First-principles data

We ran HSE06@PBE on a (110)-oriented Ga₃P₂As surface (Cmc2₁, orthorhombic) (film 3.8 angstroms in thickness) and found that its electron affinity is 3.27 eV.

When HfWN₂O₂ (C2/m, monoclinic) is calculated with BLYP, the hole mass (harmonic mean over directions) is 1.804 m_e.

When the (10-10) surface of Cd3MgZn2O6 (P31m) (5.1 Å film) is calculated with HSE06@PBE, the computed smallest direct gap is 2.786 eV.

We ran PBE on a (010)-oriented W₄Mo surface (Fmmm, orthorhombic) (film 6.8 angstroms in thickness) and found that its work function is 4.83 eV.